* AgBGeO4 in I-4: LAK (remark: doubtful: it includes the strain energy of another functional's geometry) formation energy from the elements -1.78 eV/atom
* Zr2TaSe5Te in Cm, sheet, 2 layers: rVV10 (remark: doubtful) work function 5.08 eV